DFT results

With HSE06, we obtain for a Ga DB (N_3 back-bonds) with added O, Si3N4 on polar GaN, near-interface (0.6 Å deep in GaN, interface 1, Ga-face (0001) GaN/Si3N4) (remark: one site in one model; a metastable level; the glass itself may hold the carrier; a lower structure may be missing; the passivant also bonds to other atoms; the defect moves or rebonds away from this site; this method missed its lab check) an ε(0/-1) − E_VBM, GaN of 0.48 eV.